crystal, case, functional, remark, "trap energy ET − EV for the +1/0 transition, with respect to the a-HfO₂ valence band [eV]"
interstitial H near the interface of amorphous HfO2 on amorphous SiO2, "1.8 Å into the amorphous HfO2 from interface 1, bonded to 1 O at charge +1, bonded to 2 Hf at charge -1", TASK, "one site in one model; a metastable level in HSE06; the H stays a proton, with its electrons on the stack's own atoms; not converged with the cell's size; its depth differs with its charge; the same calculation in HSE06 missed its lab check", 4.56